Calculated properties

According to r²SCAN+rVV10 with HSE06 band edges, P63mc KSnAs(10-10) on F-43m ZnTe(100), fit 2 has a valence band offset ΔE_v (positive if lower in ZnTe) of 1.34 eV and a conduction band offset ΔE_c (positive if lower in ZnTe) of 0.165 eV.
At the r²SCAN+rVV10 with HSE06 band edges level, RbTmO2 (0001) grown on SnO2 (101) (remark: 4f levels left out) shows a valence band offset ΔE_v (positive if lower in SnO2) of 2.30 eV and a conduction band offset ΔE_c (positive if lower in SnO2) of 4.56 eV.
At the r²SCAN+rVV10 with HSE06 band edges level, SrTe (100) grown on CdZnTe2 (100) [zincblende (110)] shows a valence band offset ΔE_v (positive if lower in CdZnTe2) of -0.0915 eV and a conduction band offset ΔE_c (positive if lower in CdZnTe2) of 0.577 eV.
According to r²SCAN+rVV10 with HSE06 band edges, PtO2 (110) grown on YInO3 (10-10) has a valence band offset ΔE_v (positive if lower in YInO3) of 0.839 eV and a conduction band offset ΔE_c (positive if lower in YInO3) of -0.622 eV.